DFT results

| crystal | case | method | remark | minimum segregation energy over all sites, relative to the most stable bulk W site (negative if bound) [eV] |
|---|---|---|---|---|
| Co at the symmetric Σ9 (114)[1-10] tilt GB in W (bcc) | solute coverage 1.17 atoms/nm² | RPBE | the same calculation in r2SCAN missed its lab check | -1.40 |